Computed values

Calculations on hexagonal Ti₃Ni₃Ge₂Si (P6̄2m) with HSE06 yield a calculated bandgap energy of 0.00 eV.
With MS2, we obtain for ZrTi2N3 (C2/m) (remark: doubtful: it includes the strain energy of another functional's geometry) an E_form of -1.79 eV atom⁻¹.
With PBEsol, we obtain for a (001) slab of tetragonal Mg₈Bi (I4/mmm) (thickness t = 8.9 Å) a surface energy σ of 0.70 J m⁻².
Calculations on tetragonal Al₂S₂Se (I4₁md) with rSCAN yield an E_form of -1.20 eV atom⁻¹.
Calculations on substitutional ruthenium on the rhodium site (4-fold site) in tetragonal Sr₂Rh₃AgSb₄ (P4̄m2) (16.7% Ru substitution) with LDA+SOC (remark: doubtful) yield a cell spin magnetic moment of 0.006 μB.
With PET-OMat-S (machine-learned potential), we obtain for cubic Pt₃Al (Pm3̄m) a mean atomic volume of 15.0 Å³/atom.
With WC, we obtain for rhombohedral Mg₆Ga₅N (R3̄c) (remark: doubtful: it includes the strain energy of another functional's geometry) an E_form of -0.28 eV atom⁻¹.
Calculations on substitutional tellurium on the arsenic site in orthorhombic In₃AlP₃As (Pmm2) (1 in every 4 substituted) with r²SCAN+rVV10 yield a calculated widest DOS gap near the Fermi level E_F of 1.087 eV and a calculated E_gap (HOMO-LUMO) of 0.000 eV.